We ran DFT (r2SCAN) on Sc4As3 (I-43d) and found that its V/N is 19.6 Å³ per atom. We ran DFT (r2SCAN) on Sc3PtGa2Al3 (P-62m) and found that its mean atoms-in-molecules (AIM) charge on Sc is 1.53 e, its mean atoms-in-molecules (AIM) charge on Pt is -4.04 e, its mean atoms-in-molecules (AIM) charge on Ga is -2.37 e and its mean atoms-in-molecules (AIM) charge on Al is 1.39 e.